Simulation summary

We ran HISS on H-decorated O vacancy near the interface of amorphous Al2O3 on amorphous InGaZnO4 (at a depth of 0.2 Å in amorphous InGaZnO4 from interface 1) (remark: one site in one model; a lower structure may be missing; the passivant doesn't stay bonded at the defect; its depth differs with its charge; not checked against measurements) and found that its binding energy with respect to atomic H (positive = exothermic binding), q = +2 → +2 is 1.35 eV, its hydrogen binding energy (positive when bound, relative to the free atom) for E_F at the top of the valence band of amorphous InGaZnO4 is 6.02 eV and its binding energy with respect to atomic H (positive = exothermic binding) at E_F = E_V + E_g/2 of amorphous InGaZnO4 is 4.25 eV. When the hcp Ru Σ13 (31-40)[0001] symmetric tilt grain boundary containing C (Γ = 1/0.83 atoms/nm²) is calculated with r²SCAN (remark: this method missed its lab check), the solute binding energy at the most stable site relative to an interstitial site in bulk Ru, negative if bound is -1.23 eV.